Calculated properties

[r2SCAN meta-GGA] a-Ge₂₀Te₄₅Se₃₅ (at.%) (remark: a learned potential made the glass): zero-frequency dielectric constant = 17.7
[r2SCAN meta-GGA] a-Mg₀.₅₇Si₀.₄₃O₀.₇₁₅N₀.₄₇₇ (remark: a learned potential made the glass): computed Eg including tail states = 3.03 eV
[r2SCAN meta-GGA] a-(Ga₂O₃)₀.₃₈(SiO₂)₀.₄₅(In₂O₃)₀.₁₇₁ (remark: a learned potential made the glass): zero-frequency dielectric constant = 9.24
[r²SCAN+rVV10] a-(SiO₂)₀.₆₄₂(P₂O₅)₀.₁₆(La₂O₃)₀.₀₇₄(CaO)₀.₁₂₃ (remark: a learned potential made the glass): material density = 2.950 g/cm³, Young's modulus = 57.3 GPa, avg. CN of cations = 4.58, average distance between bonded atoms = 1.867 angstrom, formation energy per atom = -2.95 eV/atom
[r2SCAN meta-GGA] amorphous Al45Si43P12 oxide (remark: a learned potential made the glass): zero-frequency dielectric constant = 5.21
[r²SCAN+rVV10] a-(Y₂O₃)₀.₃₃₃(SiO₂)₀.₃₈₇(ZrO₂)₀.₂₈ (remark: a learned potential made the glass): material density = 4.563 g/cm³, Young's modulus = 109 GPa, avg. CN of cations = 5.85, average distance between bonded atoms = 2.139 angstrom, formation energy per atom = -3.58 eV/atom
[r2SCAN meta-GGA] amorphous Si88Li12 oxide (remark: a learned potential made the glass): zero-frequency dielectric constant = 4.54
[r²SCAN+rVV10] a-Ge₂₀Sb₂₀Te₃₈S₂₂ (at.%) (remark: a learned potential made the glass): material density = 4.965 g/cm³, Young's modulus = 20.9 GPa, mean coordination number ⟨r⟩ = 2.63, average distance between bonded atoms = 2.615 angstrom, formation energy per atom = -0.0629 eV/atom
[r²SCAN with HSE06's shift] a-(In₂O₃)₀.₅₈(Ga₂O₃)₀.₄₂ (remark: a learned potential made the glass): n at 633 nm = 2.035
[r2SCAN meta-GGA] a-(La₂O₃)₀.₂₂₇(HfO₂)₀.₄₁₃(TiO₂)₀.₂₅₃(Al₂O₃)₀.₁₀₇ (remark: a learned potential made the glass): zero-frequency dielectric constant = 20.8
[r2SCAN meta-GGA] amorphous Zr₅₄Ti₂₁Fe₁₈Ni₇ alloy (at.%) (remark: a learned potential made the glass): material density = 6.482 g/cm³, mean coordination number ⟨r⟩ = 12.4, average distance between bonded atoms = 2.999 angstrom, formation energy per atom = 0.0298 eV/atom
[r2SCAN meta-GGA] a-HfO₂–ZrO₂ (92 mol% HfO₂, 8 mol% ZrO₂) (remark: a learned potential made the glass): zero-frequency dielectric constant = 20.9